{"formula": "AuCu2Sn3", "sg": "#164", "case": "In on the Sn site (site 2 of 3), 1 out of 18", "xc": "PET-OMat-S (machine-learned potential)", "substitution energy [eV]": -0.09}
{"formula": "ordered Ta0.5Nb0.5Mo", "sg": "#123", "case": "Zr on the Ta site, 1 out of 8", "xc": "PBEsol", "substitution energy [eV]": 0.54}
{"formula": "NbSn3S8", "case": "Zr on the Nb site in a sheet, 1 out of 4", "xc": "r2SCAN", "substitution energy [eV]": -1.94}
{"formula": "ZrNbCo4", "sg": "#216", "case": "Ta on the Zr site, 1 out of 4", "xc": "r2SCAN", "substitution energy [eV]": 0.02}
{"formula": "PtZn3", "sg": "#221", "case": "Mn on the Pt site, 1 out of 8", "xc": "HSE06", "substitution energy [eV]": 1.60}
{"formula": "WAs2", "sg": "#12", "case": "Te on the W site, 1 out of 12", "xc": "rev-vdW-DF2", "remark": "doubtful: it includes the strain energy of another functional's geometry", "substitution energy [eV]": 2.85}
{"formula": "Mg3La4Ge", "sg": "P4/mmm", "case": "Pb substituting for Mg (14-fold site), 1 in 12", "xc": "HSE06", "substitution energy [eV]": -1.25}
{"formula": "TlSe-type In0.5Ga0.5Te", "sg": "#140", "case": "Mn on the In site, 1 out of 8", "xc": "r2SCAN+rVV10", "remark": "doubtful: the cell's symmetry or starting geometry may have kept it from a lower structure", "substitution energy [eV]": 1.20}
{"formula": "PtPd5Cu6", "sg": "#12", "case": "Ag on the Cu site (next to 6 Pd and 2 Pt), 1 out of 18", "xc": "PET-OMAD-S (machine-learned potential)", "substitution energy [eV]": 0.52}
{"formula": "Sn7ZnO8", "sg": "#38", "case": "Pb on the Sn site (site 2 of 5), 1 out of 14", "xc": "r2SCAN+D3(BJ)", "substitution energy [eV]": 0.24}
{"formula": "FeAl3Si2", "sg": "Pbcn", "case": "Co substituting for Fe, 1 in 4", "xc": "LDA", "substitution energy [eV]": 0.07}
{"formula": "Pd2B", "sg": "#58", "case": "Ga on the B site, 1 out of 8", "xc": "WC", "remark": "doubtful: it includes the strain energy of another functional's geometry", "substitution energy [eV]": 0.82}
{"formula": "A15 Ta3Au", "case": "Mn on the Au site, 1 out of 8", "xc": "BEEF-vdW", "remark": "doubtful: it includes the strain energy of another functional's geometry", "substitution energy [eV]": -0.74}
{"formula": "Ti3PtC2", "sg": "#194", "case": "B on the C site, 1 out of 16", "xc": "PET-OMat-S (machine-learned potential)", "substitution energy [eV]": 1.24}
{"formula": "Ti5RhPd4", "sg": "P4/mmm", "case": "V substituting for Ti (site 1 of 3), 1 in 20", "xc": "r2SCAN", "remark": "doubtful: the cells may be in different spin or electronic states, so their differences needn't come from the stated change", "substitution energy [eV]": -0.28}
{"formula": "Cu2ZnAsS4", "sg": "#121", "case": "P on the S site, 1 out of 16", "xc": "PBEsol", "substitution energy [eV]": 0.69}
{"formula": "SnPt3Se8", "sg": "#12", "case": "Sb on the Pt site (site 1 of 2), 1 out of 6", "xc": "PET-OMat-S+D3(BJ) (machine-learned potential)", "remark": "doubtful: it relaxed to a cell whose proportions differ from the given one's by over 8%", "substitution energy [eV]": 0.82}
{"formula": "In4Ga2AsSb5", "sg": "#156", "case": "Pb on the In site (site 2 of 4), 1 out of 12", "xc": "vdW-DF3-opt1", "remark": "doubtful", "substitution energy [eV]": 0.83}
{"formula": "hexagonal Ga2S3", "sg": "#169", "case": "I on the S site (site 3 of 3), 1 out of 18", "xc": "SevenNet-0 (machine-learned potential)", "substitution energy [eV]": 0.27}
{"formula": "ordered Ga0.375Al0.625P0.625As0.375", "sg": "#8", "case": "Cd on the Ga site (site 3 of 3), 1 out of 6", "xc": "r2SCAN+SOC", "substitution energy [eV]": 1.53}
{"formula": "BeCdSe2", "sg": "#33", "case": "Bi on the Se site (site 1 of 2), 1 out of 16", "xc": "r2SCAN+D3(BJ)-ATM", "remark": "doubtful: it includes the strain energy of another functional's geometry", "substitution energy [eV]": 3.40}
{"formula": "BaPdGeSi2", "sg": "#107", "case": "As on the Ge site, 1 out of 5", "xc": "r2SCAN", "substitution energy [eV]": -0.40}
{"formula": "Mg3TaIr4", "sg": "#123", "case": "Ni on the Ir site, 1 out of 16", "xc": "PBEsol", "substitution energy [eV]": 0.59}
{"formula": "Nb5Se4", "sg": "#87", "case": "Mo on the Nb site (7-fold site), 1 out of 15", "xc": "HSE06", "substitution energy [eV]": 1.24}
{"formula": "vysotskite (PdS)", "sg": "#84", "case": "Zn on the Pd site (site 3 of 3), 1 out of 16", "xc": "PBEsol", "substitution energy [eV]": -0.02}
{"formula": "TiCu2Al", "sg": "P63/mmc", "case": "Pt substituting for Cu, 1 in 16", "xc": "r2SCAN", "substitution energy [eV]": -1.62}
{"formula": "V2O3F3", "sg": "#1", "case": "Nb on the vanadium site (site 1 of 4), 1 out of 12", "xc": "HSE06", "substitution energy [eV]": -1.51}
{"formula": "orthorhombic MnAl6", "case": "Ni on the Mn site, 1 out of 4", "xc": "HSE06", "remark": "doubtful: it includes the strain energy of another functional's geometry", "substitution energy [eV]": -1.84}
{"formula": "famatinite (Cu3SbS4)", "case": "Li on the Sb site, 1 out of 4", "xc": "vdW-DF3-opt2", "remark": "doubtful: it includes the strain energy of another functional's geometry", "substitution energy [eV]": -0.84}
{"formula": "rock-salt InP", "sg": "Fm-3m", "case": "Ta substituting for In, 1 in 16", "xc": "SCAN+rVV10", "remark": "doubtful: it includes the strain energy of another functional's geometry", "substitution energy [eV]": -0.64}
{"formula": "chalcopyrite CdSnAs2", "case": "Rh on the Sn site, 1 out of 8", "xc": "PET-OMAD-S (machine-learned potential)", "substitution energy [eV]": 1.24}
{"formula": "TaW3S2Se6", "sg": "#6", "case": "As on the Se site (site 5 of 6), 1 out of 12", "xc": "optB88-vdW", "remark": "doubtful: it includes the strain energy of another functional's geometry", "substitution energy [eV]": 1.39}